Calculated properties

RbK2ZrTeBrF4 (space group I4mm)
functional: DFT (r2SCAN)
formation energy from the elements: -2.83 eV atom⁻¹

Au2TaF3 (space group #11), non-spin-polarized
functional: DFT (r2SCAN)
formation energy from the elements: -2.05 eV atom⁻¹

MoMn3AlAs4 (space group #6)
functional: r²SCAN+rVV10
formation energy from the elements: -0.29 eV atom⁻¹

BaCaPb2Sn2 (space group R-3m)
functional: DFT (r2SCAN)
formation energy from the elements: -0.56 eV atom⁻¹

KCrSe2 (space group Fd-3m)
functional: r²SCAN+rVV10
formation energy from the elements: -1.05 eV atom⁻¹

arsenic(III) fluoride (space group #62)
functional: r²SCAN+rVV10
formation energy from the elements: -2.29 eV atom⁻¹

MoSi3 (space group #136)
functional: DFT (r2SCAN)
formation energy from the elements: 0.12 eV atom⁻¹

Ge2RuO6 (space group P-31m)
functional: DFT (r2SCAN)
formation energy from the elements: -1.50 eV atom⁻¹

LiAl(CO3)2·10H2O (space group P-1)
functional: r²SCAN+rVV10
formation energy from the elements: -1.32 eV atom⁻¹

Ag4ZnS3 (space group #4)
functional: r²SCAN+rVV10
formation energy from the elements: -0.28 eV atom⁻¹

SrMn2Ge (space group #129)
functional: DFT (r2SCAN)
formation energy from the elements: -0.42 eV atom⁻¹

HfSn2O6 (space group #60)
functional: r²SCAN+rVV10
formation energy from the elements: -2.56 eV atom⁻¹